Computed values

formula & symmetry & case & functional & remark & result \\
\hline
Rh$_{4}$PdAl$_{5}$ & P4/mmm & Vac$_{Pd}^{×}$, 40-atom simulation cell & r²SCAN & - & near-Fermi-level density of states (DOS, window half-width ≈ 0.4 eV) 0.282 states/eV per atom \\
Rh7Ga & Fm-3m & - & r²SCAN & - & near-Fermi-level density of states (DOS, window half-width ≈ 0.4 eV) 0.984 states/eV per atom \\
AgSn$_{4}$ & Ccce & - & LDA & - & near-Fermi-level density of states (DOS, window half-width ≈ 0.4 eV) 0.442 states/eV per atom \\
TiIrCoAl & P4mm & - & HISS & - & near-Fermi-level density of states (DOS, window half-width ≈ 0.4 eV) 0.275 states/eV per atom \\
Mg$_{2}$PtPd & Cmmm & Vac$_{Pt}^{×}$, 32-atom simulation cell & r²SCAN & - & near-Fermi-level density of states (DOS, window half-width ≈ 0.4 eV) 0.255 states/eV per atom \\
TiTa3Nb2C3 & P3m1 & - & HSE12 & - & near-Fermi-level density of states (DOS, window half-width ≈ 0.4 eV) 0.293 states/eV per atom \\
Cu$_{3}$AsS$_{4}$ & P$\bar{4}$3m & Mg$_{As}$, substitution level 1/4 & HSE & - & near-Fermi-level density of states (DOS, window half-width ≈ 0.4 eV) 0.333 states/eV per atom \\
Mg$_{7}$Pt$_{2}$Au$_{2}$ & Imm2 & Li$_{Mg}$ (next to 1 Au, 8 Mg and 3 Pt), dopant: Li, 4.76% & optB88-vdW & - & near-Fermi-level density of states (DOS, window half-width ≈ 0.4 eV) 0.321 states/eV per atom \\
Ta$_{3}$W$_{3}$S$_{6}$SbTe$_{5}$ & Cm & pair in the far arrangement & LDA & - & near-Fermi-level density of states (DOS, window half-width ≈ 0.4 eV) 0.507 states/eV per atom \\
Ti2ZrMoS8 & C2/m & - & rVV10 & - & near-Fermi-level density of states (DOS, window half-width ≈ 0.4 eV) 0.425 states/eV per atom; spin polarisation near the Fermi level 31.62 %; maximum atom-resolved spin moment 1.051 μB \\
MoIr$_{2}$ & Pnma & Pt$_{Ir}$ (site 2 of 2), substitution level 1/16 & HSE & - & near-Fermi-level density of states (DOS, window half-width ≈ 0.4 eV) 0.395 states/eV per atom \\
Zr4CuN2 & P21/m & - & HSE & - & near-Fermi-level density of states (DOS, window half-width ≈ 0.4 eV) 0.332 states/eV per atom \\
Mn$_{3}$Si & P4/mmm & Bi$_{Si}$, substitution level 1/8 & GGA-PBEsol & doubtful & near-Fermi-level density of states (DOS, window half-width ≈ 0.4 eV) 1.122 states/eV per atom; spin polarisation near the Fermi level 64.02 %; total spin magnetic moment of the cell 9.348 μB; maximum atom-resolved spin moment 2.317 μB \\
CaCoTeO$_{6}$ & P312 & Li$_{i}^{×}$, 27-atom simulation cell & GGA-PBEsol & - & near-Fermi-level density of states (DOS, window half-width ≈ 0.4 eV) 0.439 states/eV per atom; spin polarisation near the Fermi level -61.70 %; total spin magnetic moment of the cell 2 μB; maximum atom-resolved spin moment 0.526 μB \\
La6As2SbBi3 & P-1 & - & HSE & - & near-Fermi-level density of states (DOS, window half-width ≈ 0.4 eV) 0.104 states/eV per atom \\
RuAl$_{5}$ & I4/mcm & Vac$_{Al}^{×}$ (2-fold site), 24-atom simulation cell & GGA-PBEsol & - & near-Fermi-level density of states (DOS, window half-width ≈ 0.4 eV) 0.504 states/eV per atom \\